HISS gives S on Si's site in diamond cubic Si (Fd-3m) (net spin 0 μB at charge +2 and 1 μB at charge +1) (remark: such values missed their lab check) a relaxation energy (charge +2, from the geometry of charge +1) of 0.03 eV, a Huang Rhys factor (charge +2, from the geometry of charge +1) of 0.78, an effective phonon energy (charge +2, along the +2/+1 configuration coordinate) of 38 meV, a relaxation energy (charge +1, from the geometry of charge +2) of 0.03 eV, a Huang Rhys factor (charge +1, from the geometry of charge +2) of 0.78 and an effective phonon energy (charge +1, along the +2/+1 configuration coordinate) of 38 meV.

r2SCAN meta-GGA gives vanadium substituting for Si in beta-Si3N4 (P63/m) (net magnetization 1 μB (q = 0), 2 μB (q = -1)) (remark: such values missed their lab check) a relaxation energy (charge 0, from the geometry of charge -1) of 0.72 eV, a Huang Rhys factor (charge 0, from the geometry of charge -1) of 9.7, an effective phonon energy (charge 0, along the 0/-1 configuration coordinate) of 64 meV, a relaxation energy (charge -1, from the geometry of charge 0) of 0.73 eV, a Huang Rhys factor (charge -1, from the geometry of charge 0) of 10 and an effective phonon energy (charge -1, along the 0/-1 configuration coordinate) of 63 meV.

r2SCAN meta-GGA predicts that Sr on Hf's site in monoclinic HfO2 (P21/c) (net spin 1 μB at charge +1 and 0 μB at charge 0, in a metastable form at charge 0) (remark: from an extrapolated curve; such values missed their lab check) has a relaxation energy (charge +1, from the geometry of charge 0) of 0.69 eV and a Huang Rhys factor (charge +1, from the geometry of charge 0) of 19.

r2SCAN meta-GGA gives a Ga_N center in GaN (net magnetization 1 μB (q = -1), 0 μB (q = -2)) (remark: one charge would lose its carrier to a band; such values missed their lab check) a relaxation energy (charge -1, from the geometry of charge -2) of 0.48 eV, a Huang Rhys factor (charge -1, from the geometry of charge -2) of 13, an effective phonon energy (charge -1, along the -1/-2 configuration coordinate) of 29 meV, a relaxation energy (charge -2, from the geometry of charge -1) of 0.48 eV, a Huang Rhys factor (charge -2, from the geometry of charge -1) of 13 and an effective phonon energy (charge -2, along the -1/-2 configuration coordinate) of 29 meV.

HISS predicts that interstitial B in 4H-SiC (P63mc) (net spin 0 μB at charge +3 and 1 μB at charge +2, in a metastable form at charge +2) (remark: such values missed their lab check) has a relaxation energy (charge +3, from the geometry of charge +2) of 1.01 eV.

DD-r2SCAN predicts that a Co_Zr center in monoclinic ZrO2 (net magnetization 5 μB (q = 0), 4 μB (q = -1)) (remark: from an extrapolated curve; such values missed their lab check) has a relaxation energy (charge 0, from the geometry of charge -1) of 1.23 eV and a Huang Rhys factor (charge 0, from the geometry of charge -1) of 33.

HISS predicts that a vacancy of C in C (Fd-3m) (net spin 1 μB at charge +1 and 0 μB at charge 0) (remark: the spin is unsure; may be a broken-symmetry spin state; such values missed their lab check) has a relaxation energy (charge +1, from the geometry of charge 0) of 0.12 eV, a Huang Rhys factor (charge +1, from the geometry of charge 0) of 1.1, an effective phonon energy (charge +1, along the +1/0 configuration coordinate) of 105 meV, a relaxation energy (charge 0, from the geometry of charge +1) of 0.11 eV, a Huang Rhys factor (charge 0, from the geometry of charge +1) of 1.1 and an effective phonon energy (charge 0, along the +1/0 configuration coordinate) of 107 meV.

DD-r2SCAN predicts that the (v_Si + F_i) complex in zinc-blende SiGe (chemically ordered alloy, total spin moment of 0 μ_B in the +1 charge state and 1 μ_B in the 0 charge state) (remark: the same atoms are lower as another defect; such values missed their lab check) has a relaxation energy (charge +1, from the geometry of charge 0) of 0.16 eV, a Huang Rhys factor (charge +1, from the geometry of charge 0) of 13, an effective phonon energy (charge +1, along the +1/0 configuration coordinate) of 12 meV, a relaxation energy (charge 0, from the geometry of charge +1) of 0.15 eV, a Huang Rhys factor (charge 0, from the geometry of charge +1) of 13 and an effective phonon energy (charge 0, along the +1/0 configuration coordinate) of 12 meV.

r2SCAN meta-GGA gives a Pt_Hf center in monoclinic HfZrO4 (Pc) (net magnetization 1 μB (q = -5), 0 μB (q = -6)) (remark: it has rearranged away from the named sites; one charge is never the lowest (negative U); an unsure charge correction; such values missed their lab check) a relaxation energy (charge -5, from the geometry of charge -6) of 0.99 eV, a Huang Rhys factor (charge -5, from the geometry of charge -6) of 34, an effective phonon energy (charge -5, along the -5/-6 configuration coordinate) of 23 meV, a relaxation energy (charge -6, from the geometry of charge -5) of 1.03 eV, a Huang Rhys factor (charge -6, from the geometry of charge -5) of 36 and an effective phonon energy (charge -6, along the -5/-6 configuration coordinate) of 23 meV.

DD-RSH-CAM gives a Sb_Mo center in 2H-MoTe2 (remark: unreliable, as a larger cell changes the relaxation energy greatly; this method missed its lab check on levels) a relaxation energy (electron capture at charge 0) of 0.07 eV.

r2SCAN meta-GGA predicts that vanadium substituting for Ga in monoclinic InGaZnO4 (P2/m) (no cation disorder, net spin moment per supercell 1 μB in charge state +1 and 2 μB in charge state 0) (remark: one charge would lose its carrier to a band; from an extrapolated curve; such values missed their lab check) has a relaxation energy (charge 0, from the geometry of charge +1) of 0.86 eV and a Huang Rhys factor (charge 0, from the geometry of charge +1) of 25.

HISS gives a P_O center in α-Al2O3 (net magnetization 0 μB (q = +1), 1 μB (q = 0)) (remark: a lower electronic state was found; such values missed their lab check) a relaxation energy (charge +1, from the geometry of charge 0) of 2.13 eV and a relaxation energy (charge 0, from the geometry of charge +1) of 3.45 eV.

r2SCAN meta-GGA predicts that S on O's site in MgO (Fm-3m) (net spin 1 μB at charge +1 and 0 μB at charge 0) (remark: from an extrapolated curve; such values missed their lab check) has a relaxation energy (charge +1, from the geometry of charge 0) of 0.66 eV and a Huang Rhys factor (charge +1, from the geometry of charge 0) of 9.8.

r2SCAN meta-GGA gives interstitial Pt in alpha-quartz SiO2 (P3221) (net spin 0 μB at charge +2 and 1 μB at charge +1) (remark: a lower electronic state was found; such values missed their lab check) a relaxation energy (charge +2, from the geometry of charge +1) of 1.24 eV, a Huang Rhys factor (charge +2, from the geometry of charge +1) of 50, an effective phonon energy (charge +2, along the +2/+1 configuration coordinate) of 19 meV, a relaxation energy (charge +1, from the geometry of charge +2) of 1.74 eV, a Huang Rhys factor (charge +1, from the geometry of charge +2) of 94 and an effective phonon energy (charge +1, along the +2/+1 configuration coordinate) of 15 meV.

r2SCAN meta-GGA gives a v_Al center in AlN (net magnetization 2 μB (q = +1), 3 μB (q = 0)) (remark: may be a broken-symmetry spin state; such values missed their lab check) a relaxation energy (charge +1, from the geometry of charge 0) of 0.39 eV, a Huang Rhys factor (charge +1, from the geometry of charge 0) of 5.6, an effective phonon energy (charge +1, along the +1/0 configuration coordinate) of 51 meV, a relaxation energy (charge 0, from the geometry of charge +1) of 0.40 eV, a Huang Rhys factor (charge 0, from the geometry of charge +1) of 5.7 and an effective phonon energy (charge 0, along the +1/0 configuration coordinate) of 52 meV.

r2SCAN meta-GGA gives a Cu_In center in cubic In2O3 (In sublattice position coordinated by 6 O atoms, mean separation 2.18 Å, total spin magnetization 2 μB (charge state 0), 1 μB (charge state -1), metastable state of the -1 defect) (remark: one charge would lose its carrier to a band; from an extrapolated curve; such values missed their lab check) a relaxation energy (charge -1, from the geometry of charge 0) of 0.75 eV and a Huang Rhys factor (charge -1, from the geometry of charge 0) of 22.

HSE06 hybrid DFT predicts that a Cu_Ga center in β-Ga2O3 (Ga site surrounded by 6 O atoms averaging 2.00 Å away, m_tot(q = 0) = 2 μB, m_tot(q = -1) = 1 μB) (remark: such values missed their lab check) has a relaxation energy (charge 0, from the geometry of charge -1) of 0.95 eV, a Huang Rhys factor (charge 0, from the geometry of charge -1) of 18, an effective phonon energy (charge 0, along the 0/-1 configuration coordinate) of 45 meV, a relaxation energy (charge -1, from the geometry of charge 0) of 1.00 eV, a Huang Rhys factor (charge -1, from the geometry of charge 0) of 21 and an effective phonon energy (charge -1, along the 0/-1 configuration coordinate) of 41 meV.